Computed values

According to HSE06 hybrid DFT, Sn3SeTe2 (P-3m1, trigonal) (P3m1 ordered phase, 17% dissimilar pairs) (remark: doubtful: it includes the strain energy of another functional's geometry) has a total energy with respect to the P-3m1 configuration with 33% unlike-atom pairs of -0.199 meV atom⁻¹.
According to HSE06 hybrid DFT, Y3As2Bi (P-3m1, trigonal) (P3m1 ordered phase, 17% dissimilar pairs) (remark: doubtful: it includes the strain energy of another functional's geometry) has a total energy with respect to the P-3m1 configuration with 33% unlike-atom pairs of -3.325 meV atom⁻¹.
According to r2SCAN+rVV10, SrY2S3 (strontium yttrium sulfide) (P-3m1, trigonal) (P3m1 ordered phase, 33% dissimilar pairs) (remark: doubtful: it includes the strain energy of another functional's geometry) has a total energy with respect to the P-3m1 configuration with 33% unlike-atom pairs of 4.511 meV atom⁻¹.
According to AM05, Sr2MgTe3 (strontium magnesium telluride) (P-3m1, trigonal) (P3m1 ordered phase, 17% dissimilar pairs) (remark: doubtful: it includes the strain energy of another functional's geometry) has a total energy with respect to the P-3m1 configuration with 33% unlike-atom pairs of 4.026 meV atom⁻¹.
According to r2SCAN meta-GGA, Fr2KI3 (francium potassium iodide) (P-3m1, trigonal) (P3m1 ordered phase, 17% dissimilar pairs) has a total energy with respect to the P-3m1 configuration with 33% unlike-atom pairs of -0.020 meV atom⁻¹.
At the WC level, Al3SbAs2 (P-3m1, trigonal) (P3m1 ordered phase, 17% dissimilar pairs) (remark: doubtful: it includes the strain energy of another functional's geometry) shows a total energy with respect to the P-3m1 configuration with 33% unlike-atom pairs of 7.272 meV atom⁻¹.
At the HSE06 hybrid DFT level, Ba3OS2 (P-3m1, trigonal) (P-3m1 ordered phase, 17% dissimilar pairs) shows a total energy with respect to the P-3m1 configuration with 33% unlike-atom pairs of -1.091 meV atom⁻¹.
At the MACE-MPA-0 (machine-learned potential) level, In3AsSb2 (P-3m1, trigonal) (P-3m1 ordered phase, 17% dissimilar pairs) shows a total energy with respect to the P-3m1 configuration with 33% unlike-atom pairs of 0.022 meV atom⁻¹.
According to SCAN, Sn3S2Se4 (P3m1, trigonal) (remark: doubtful: it includes the strain energy of another functional's geometry) has a total energy with respect to the P-3m1 configuration with 33% unlike-atom pairs of -0.249 meV atom⁻¹.
At the vdW-DF3-opt1 level, BaSn2Te3 (P-3m1) (P3m1 order with 33% unlike pairs) (remark: doubtful: it includes the strain energy of another functional's geometry) shows a total energy with respect to the P-3m1 configuration with 33% unlike-atom pairs of -1.790 meV atom⁻¹.
At the r2SCAN meta-GGA level, Pb3S2Te (P-3m1, trigonal) (P3m1 ordered phase, 33% dissimilar pairs) shows a total energy with respect to the P-3m1 configuration with 33% unlike-atom pairs of 0.052 meV atom⁻¹.
At the HSE06 hybrid DFT level, Sr2YO3 (strontium yttrium oxide) (P-3m1, trigonal) (P3m1 ordered phase, 33% dissimilar pairs) (remark: doubtful: it includes the strain energy of another functional's geometry) shows a total energy with respect to the P-3m1 configuration with 33% unlike-atom pairs of 0.001 meV atom⁻¹.
At the DFT (PBEsol) level, Ba2PbS3 (P-3m1) (P3m1 order with 17% unlike pairs) shows a total energy with respect to the P-3m1 configuration with 33% unlike-atom pairs of 0.633 meV atom⁻¹.